Q: What does WC give for ordered MgSn$_{2.5}$Ge$_{0.5}$O$_{4}$ (space group Pm) (remark: doubtful: the cell and its end members may not have kept one structure)?
A: The energy of mixing from MgSn3O4 and MgGe3O4 in the P21/m structure is 4.152 meV/atom.